[RPBE] trigonal PdCuIn [P3m1] (remark: doubtful: it includes the strain energy of another functional's geometry): formation energy = -0.18 eV per atom